Simulation summary

[DFT (LDA)] hafnium niobium nitride (HfNbN2) (P3m1): ρ = 9.256 g/cm³, average nearest-neighbor distance = 2.028 Å, a-axis length = 3.264 Å, c-axis length = 5.821 Å, ⟨d⟩ from the Hf site to its 4 NNs = 2.059 Å
[DFT-PBEsol] AlIn2AsSb2 (Cm): ρ = 5.220 g/cm³, average nearest-neighbor distance = 2.595 Å, a-axis length = 14.60 Å, lattice parameter b = 4.426 Å, c-axis length = 6.250 Å, β angle of the conventional unit cell = 115.1 deg
[DFT-PBEsol] hafnium tantalum carbide (HfTaC2) (R-3m): ρ = 13.75 g/cm³, average nearest-neighbor distance = 2.248 Å, a-axis length = 3.195 Å, ⟨d⟩ from the Hf site to its 6 NNs = 2.292 Å; vs observed: Ta0.5Hf0.5C (alloy, rock salt, Fm-3m): density = 13.6 g/cm³ (X-ray diffraction)
[DFT-PBEsol] Y2ScGaN4 (R3m): ρ = 5.901 g/cm³, average nearest-neighbor distance = 2.285 Å, a-axis length = 3.288 Å, c-axis length = 31.43 Å, ⟨d⟩ from the Ga site to its 6 NNs = 2.223 Å
[DFT-PBE] lithium tin carbide (LiSn2C4) (Amm2): ρ = 4.427 g/cm³, average nearest-neighbor distance = 1.804 Å, a-axis length = 3.409 Å, lattice parameter b = 5.219 Å, c-axis length = 12.33 Å, ⟨d⟩ from the Sn site to its 4 NNs = 2.695 Å
[DFT-PBE] NiCdCuAl (F-43m): ρ = 7.523 g/cm³, average nearest-neighbor distance = 2.657 Å, a-axis length = 6.136 Å, ⟨d⟩ from the Cd site to its 8 NNs = 2.657 Å
[DFT-PBE] indium scandium nitride (InSc5N6) (R32): ρ = 4.238 g/cm³, average nearest-neighbor distance = 2.156 Å, a-axis length = 6.488 Å, c-axis length = 13.66 Å, ⟨d⟩ from the Sc site to its 4 NNs = 2.177 Å
[DFT-PBEsol] chromium vanadium nitride (CrVN2) (I4mm): ρ = 5.433 g/cm³, average nearest-neighbor distance = 1.919 Å, a-axis length = 2.664 Å, c-axis length = 11.28 Å, ⟨d⟩ from the V site to its 5 NNs = 1.992 Å
[DFT-PBEsol] Mg2SSe (P-4m2): ρ = 2.729 g/cm³, average nearest-neighbor distance = 2.487 Å, a-axis length = 4.099 Å, c-axis length = 5.782 Å, ⟨d⟩ from the Mg site to its 4 NNs = 2.509 Å
[DFT-PBEsol] Cs2ClBr (R-3m): ρ = 3.616 g/cm³, average nearest-neighbor distance = 3.497 Å, a-axis length = 4.979 Å, c-axis length = 24.46 Å, ⟨d⟩ from the Cs site to its 6 NNs = 3.525 Å
[rev-vdW-DF2] Ga2AsBr (R3m): ρ = 4.321 g/cm³, average nearest-neighbor distance = 2.563 Å, a-axis length = 4.045 Å, c-axis length = 23.95 Å, ⟨d⟩ from the As site to its 3 NNs = 2.435 Å
[DFT-PBEsol] SnPb2C3 (Imm2): ρ = 9.014 g/cm³, average nearest-neighbor distance = 2.212 Å, a-axis length = 3.667 Å, lattice parameter b = 11.01 Å, c-axis length = 5.192 Å, ⟨d⟩ from the Pb site to its 4 NNs = 2.279 Å